Crystal, Symmetry, Functional, ΔEf [eV atom⁻¹]
NbTi₂C₂N, "P3m1, no. 156", SCAN, -1.2
Ga₂Al₂BSb₅, "R3m, no. 160", PET-OMat-S (machine-learned potential), 0.1